Computed values

According to r²SCAN with semicore states, an In atom (bonded to 6 O at 2.07 to 2.65 Å) in low-density amorphous InGaZnO₄ (5.53 g/cm³) (defect-free, melt-quenched sample 6) (remark: such values missed their lab check, which had only other elements; a learned potential made the glass) has a ¹¹⁵In quadrupolar coupling constant C_Q of 361 MHz.